First-principles data

According to r2SCAN shifted to the HSE06 gap, SrGa2O4 (I-42d, no. 122) has a n∞ of 1.80, a high-frequency relative permittivity of 3.22, an index of refraction at 589 nm of 1.82, a birefringence Δn at long wavelengths of 0.007, an optical anisotropy Δn (589 nm) of 0.007 and an Abbe number of 41.
According to r2SCAN+U+rVV10 shifted to the HSE06 gap, K2FeBr4 (P-1, no. 2) has a n∞ of 1.72, a high-frequency relative permittivity of 2.94, an index of refraction at 589 nm of 1.75, a birefringence Δn at long wavelengths of 0.022, an optical anisotropy Δn (589 nm) of 0.024 and an Abbe number of 30.
At the r2SCAN shifted to the HSE06 gap level, ZrF4 (I4_1/amd, no. 141) shows a n∞ of 1.61, a high-frequency relative permittivity of 2.58, an index of refraction at 589 nm of 1.62, a birefringence Δn at long wavelengths of 0.042, an optical anisotropy Δn (589 nm) of 0.043 and an Abbe number of 74. Experiment gives ZrF4 (monoclinic, C2/c) a refractive index of 1.59 (at 589 nm).
At the r2SCAN+rVV10 shifted to the HSE06 gap level, Zn2MnTe3 (Cc, no. 9) shows a n∞ of 2.67, a high-frequency relative permittivity of 7.11, an index of refraction at 589 nm of 2.93, a birefringence Δn at long wavelengths of 0.012, an optical anisotropy Δn (589 nm) of 0.020 and a direct absorption onset at α = 1 μm⁻¹ of 2.79 eV.
At the r2SCAN+U shifted to the HSE06 gap level, Ag2MgMnCl6 (R3, no. 146) shows a n∞ of 1.86, a high-frequency relative permittivity of 3.44, an index of refraction at 589 nm of 1.89, a birefringence Δn at long wavelengths of 0.038, an optical anisotropy Δn (589 nm) of 0.041 and an Abbe number of 38.
According to r2SCAN+U shifted to the HSE06 gap, CoFe3Sb2(PO4)6 (R3, no. 146) has a n∞ of 1.84, a high-frequency relative permittivity of 3.37, an index of refraction at 589 nm of 1.91, a birefringence Δn at long wavelengths of 0.021, an optical anisotropy Δn (589 nm) of 0.008 and a direct absorption onset at α = 1 μm⁻¹ of 2.78 eV.
According to r2SCAN shifted to the HSE06 gap, KNaCuF6 (P312, no. 149) has a n∞ of 1.61, a high-frequency relative permittivity of 2.58, an index of refraction at 589 nm of 1.89, a birefringence Δn at long wavelengths of 0.034, an optical anisotropy Δn (589 nm) of 0.070 and a direct absorption onset at α = 1 μm⁻¹ of 2.10 eV.
According to r2SCAN shifted to the HSE06 gap, Ba2Ir3O8 (C2/m, no. 12) has a n∞ of 2.82, a high-frequency relative permittivity of 7.94, an index of refraction at 589 nm of 2.16, a birefringence Δn at long wavelengths of 1.027, an optical anisotropy Δn (589 nm) of 0.686 and a direct absorption onset at α = 1 μm⁻¹ of 1.39 eV.